With r2SCAN on HSE06 geometries, we obtain for an interstitial Y atom (Y_i) in diamond cubic silicon [Fd-3m, cubic] (charge +1, spin 1, about C3v symmetry, nucleus: Si with 4 Si at 2.34 to 2.54 Å and 1 Y at 2.82 Å, 2.82 Å from the atom with the most spin, mean of 3 alike) (remark: the ground state is unsure) a site spin magnetisation (Voronoi-cell integration) of 0.078 electrons.